isolated neutral Zn–As diatomic system, most stable electronic state found within the spin-unrestricted approach by scalar-relativistic r²SCAN → Nα − Nβ at R = 0.6 Å 1, Nα − Nβ at R = 0.7 Å 1, Nα − Nβ at R = 0.8 Å 1, Nα − Nβ at R = 0.9 Å 1, Nα − Nβ at R = 1 Å 1, Nα − Nβ at R = 1.1 Å 1
an isolated pair of neutral Cr and Xe atoms, lowest electronic state found, spin-unrestricted by scalar-relativistic LDA (remark: unlike r2SCAN's) → Nα − Nβ at R = 2 Å 4